First-principles data

[HSE06 on r2SCAN geometries] amorphous InGaZnO4 (cooled at 3 K/ps), Zn atom (bonded to 4 O at 1.89 to 2.09 Å), defect-free, quenched sample 2 (remark: such values missed their lab check; a learned potential made the glass): ⁶⁷Zn NMR quadrupolar coupling parameter C_Q = 21.9 MHz